DFT results

| Formula | Space group | Theory | Result | measured |
|---|---|---|---|---|
| Tc4C | P-3m1 | r2SCAN+rVV10 | ρ 10.70 g/cm3; decomposition energy (negative if stable) 186 meV/atom; cohesive energy 6.72 eV atom⁻¹; density of states at the Fermi energy 0.64 per eV per atom | - |
| InNa$_{2}$Sn | P$\bar{3}$m1 | r2SCAN+rVV10 | ρ 4.31 g/cm3; decomposition energy (negative if stable) 7 meV/atom; cohesive energy 2.35 eV atom⁻¹; density of states at the Fermi energy 0.10 per eV per atom | - |
| CdInAlTe4 | I-4 | r2SCAN+rVV10 | ρ 5.40 g/cm3; decomposition energy (negative if stable) -3 meV/atom; cohesive energy 3.05 eV atom⁻¹ | - |
| CHf$_{3}$NO | Imm2 | GGA-PBE | ρ 13.15 g/cm3; decomposition energy (negative if stable) 108 meV/atom; cohesive energy 7.58 eV atom⁻¹; density of states at the Fermi energy 0.31 per eV per atom | - |
| KYGeS4 | P21 | r2SCAN+rVV10 | ρ 3.14 g/cm3; decomposition energy (negative if stable) -22 meV/atom; cohesive energy 4.56 eV atom⁻¹ | - |
| In$_{3}$Li$_{2}$ | P4/mmm | GGA-PBEsol | ρ 5.84 g/cm3; density of states at the Fermi energy 0.33 per eV per atom | - |
| otavite (CCdO$_{3}$) | - | r²SCAN | ρ 4.98 g/cm3; decomposition energy (negative if stable) -186 meV/atom; cohesive energy 4.95 eV atom⁻¹ | density 4.96 g/cm³ (otavite, synthetic) |
| K2O | Pnma | r²SCAN | ρ 2.64 g/cm3; decomposition energy (negative if stable) 28 meV/atom; cohesive energy 2.65 eV atom⁻¹ | K2O (Fm-3m): cohesive energy 2.72 eV per atom (heats of formation); K2O (cubic, Fm-3m): density 2.32 g/cm³ (293 K, listed as specific gravity) |